Calculated properties

| Crystal | Theory | Barrier height for holes going from NaI to TiS2 [eV] | Barrier height for electrons going from TiS2 to NaI [eV] |
|---|---|---|---|
| NaI(100)/TiS2(0001) stack | r2SCAN+rVV10 with HSE06 band edges | -0.0913 | 3.76 |